Simulation summary

[r2SCAN] tetragonal Al₄Zn₃AgY₂ in No. 115: orbital-resolved DOS at EF for Y 4d (eV⁻¹ per Y atom) = 0.73, orbital-resolved DOS at EF for Ag 4d (eV⁻¹ per Ag atom) = 0.064, orbital-resolved DOS at EF for Zn 3d (eV⁻¹ per Zn atom) = 0.014, orbital-resolved DOS at EF for Al 3p (eV⁻¹ per Al atom) = 0.30
[r2SCAN+rVV10] hexagonal RuY₆Te₂ in No. 189: orbital-resolved DOS at EF for Y 4d (eV⁻¹ per Y atom) = 0.92, orbital-resolved DOS at EF for Ru 4d (eV⁻¹ per Ru atom) = 0.62, orbital-resolved DOS at EF for Te 5s (eV⁻¹ per Te atom) = 0.009, orbital-resolved DOS at EF for Te 5p (eV⁻¹ per Te atom) = 0.061